First-principles data

When an Al atom occupying a Ge lattice site (site 2 of 2) in Ge$_{3}$SiO$_{8}$ in C2, monoclinic (on 1 of 6 sublattice sites) is calculated with PET-OMat-S+D3(BJ) (machine-learned potential), the energy of substitution is -1.05 eV.

We ran PET-MAD-S 1.6 (machine-learned potential) on a S atom occupying an As lattice site (site 2 of 3) in In$_{2}$Al$_{3}$As$_{5}$ in Cm, monoclinic (on 1 of 15 sublattice sites) and found that its energy of substitution is -0.53 eV.